{"formula": "AgMg₂InO₄", "sg": "I4̄2m", "xc": "SCAN+rVV10", "remark": "doubtful", "hole effective mass (harmonic mean over directions) [m_0]": 2.254}
{"formula": "MgPb₅ZnTe₇", "sg": "R3m", "xc": "r2SCAN", "hole effective mass (harmonic mean over directions) [m_0]": 0.572}